polar orthorhombic (Pca21) Hf0.5Zr0.5O2 with C on 12.5% of the cation sites, stress-free, one quasi-random Hf14Zr14C4O64 cell by r²SCAN+rVV10 → average QTAIM atomic charge of C 2.37 e, average QTAIM atomic charge of Hf 2.72 e, average QTAIM atomic charge of Zr 2.67 e, average QTAIM atomic charge of O -1.33 e
antipolar orthorhombic (Pbca) ZrO2 with C on 3.12% of the cation sites, stress-free, one quasi-random Zr31CO64 cell by r²SCAN+rVV10 → average QTAIM atomic charge of C 2.36 e, average QTAIM atomic charge of Zr 2.69 e, average QTAIM atomic charge of O -1.34 e
t-phase ZrO$_2$ (space group P42/nmc) with 6.25 cation% C, zero pressure, one Zr$_{30}$C$_2$O$_{64}$ SQS by r²SCAN+rVV10 (remark: the tetragonal cell is distorted, and is tetragonal only on average) → average QTAIM atomic charge of C 2.35 e, average QTAIM atomic charge of Zr 2.69 e, average QTAIM atomic charge of O -1.34 e
amorphous form of Ta$_{50}$C$_{25}$N$_{25}$, without spin polarization by DFT-r2SCAN (remark: a learned potential made the glass) → ⟨q$_{Bader}$(C)⟩ -1.75 e, ⟨q$_{Bader}$(N)⟩ -1.70 e, ⟨q$_{Bader}$(Ta)⟩ 1.73 e
orthorhombic antipolar Hf$_{0.5}$Zr$_{0.5}$O$_2$ (space group No. 61, Pbca) containing carbon on 6.25% of its cation sites, zero pressure, one Hf$_{15}$Zr$_{15}$C$_2$O$_{64}$ SQS by r²SCAN+rVV10 → average QTAIM atomic charge of C 2.36 e, average QTAIM atomic charge of Hf 2.73 e, average QTAIM atomic charge of Zr 2.68 e, average QTAIM atomic charge of O -1.34 e
antipolar orthorhombic (Pbca) HfO2 with C on 12.5% of the cation sites, stress-free, one quasi-random Hf28C4O64 cell by r²SCAN+rVV10 → average QTAIM atomic charge of C 2.36 e, average QTAIM atomic charge of Hf 2.72 e, average QTAIM atomic charge of O -1.34 e